First-principles data

[DFT-r2SCAN] LaY2Sc3O9 (Cm): mean bond length at the Y site for 7-fold coordination = 2.346 angstrom